ZrTiTe4 (space group P2/m) / rev-vdW-DF2 / volume 28.1 Å³/atom
intermetallic Pd2AgGa (space group P4/mmm) / HSE06 / formation energy -0.59 eV/atom
intermetallic BaNiPdGa (space group P2/m), (1+1) SL / optB86b-vdW / density of states within about 0.4 eV of the Fermi level 0.570 states/eV per atom
iron(II) chloride (FeCl2), 2D form / r2SCAN / work function 5.42 eV
AgCdInS3 (space group Cm) / PET-OMat-S (machine-learned potential) / shear modulus (Hill average) 15.86 GPa / Young's modulus (Hill average) 43.13 GPa / Poisson's ratio (Hill average) 0.360 / longitudinal speed of sound in a polycrystal 3.942 km/s / transverse speed of sound in a polycrystal 1.844 km/s / elastic Debye temperature 209.7 K
DyCo2BC (space group I4mm) / SevenNet-l3i5 (machine-learned potential) / formation energy -0.44 eV/atom
C1 Cu1 N1 Se1 (space group R3m) / PBEsol / mean electronic relative permittivity 5.056 / long-wavelength refractive index (mean over directions) 2.249
intermetallic Ti2Ni3 (space group Cmcm) / PBEsol / density of states within about 0.4 eV of the Fermi level 0.801 states/eV per atom
scandium aluminate (ScAlO3) (space group Pm-3m) / PBEsol / mean electronic relative permittivity 6.565 / long-wavelength refractive index (mean over directions) 2.562 / birefringence (extraordinary less ordinary index) 0.000
intermetallic BaAuSn (space group Pnma) / LDA / density of states within about 0.4 eV of the Fermi level 0.603 states/eV per atom
Au2ZnGeTe4 (space group I-4) / PBEsol / formation energy -0.09 eV/atom
Ca1 H1 Mg1 Sb1 (space group P-6m2) / GLLB-SC / hole mass (harmonic mean over directions) 0.605 m_e
Ca2SnPbAsP (space group P4mm), 1 + 1 superlattice / HSE06 / elastic constant C33 84.21 GPa / elastic constant C44 22.31 GPa / Poisson's ratio (Hill average) 0.263 / longitudinal speed of sound in a polycrystal 3.903 km/s / transverse speed of sound in a polycrystal 2.215 km/s / elastic Debye temperature 243.4 K
zirconium copper phosphide Zr2CuP2 (space group P6_3/mmc) / PET-MAD-S 1.6 (machine-learned potential) / shear modulus (Hill average) 71.28 GPa / Young's modulus (Hill average) 183.0 GPa / elastic constant C11 248.7 GPa / elastic constant C12 120.7 GPa / elastic constant C13 95.26 GPa / elastic constant C33 177.9 GPa
A15 Mo3Ge / PBEsol / formation energy -0.20 eV/atom; vs experimental value: formation enthalpy -21 kJ/mol
hcp palladium / HSE06 / theoretical band gap 0.00 eV; vs experimental value: Pd (phase not stated): band gap 0 eV (a metal, no gap)